Calculated properties

thermally driven ALD of iridium on iridium (211) with Ir(C5H7O2)3, O3 and H2 dosed in that order, doses: 10 Pa for 2 s then 100 Pa for 10 s then 100 Pa for 10 s, with 5 s purges, acac: acetylacetonate by a mean-field microkinetic model on optB88-vdW//rev-vdW-DF2 (worse than guessing on published processes) (remark: this model missed its lab check; every site acts as a step edge in the model; the model has no sink for the precursor's carbon, so any that stays limits growth; etching; that may be false, as this functional puts deposition too far uphill; the outcome rests on a by-product's vapour pressure, which is very unsure; etching may be this functional's error) => net Ir growth per cycle (400 °C) -1.3 atoms/nm²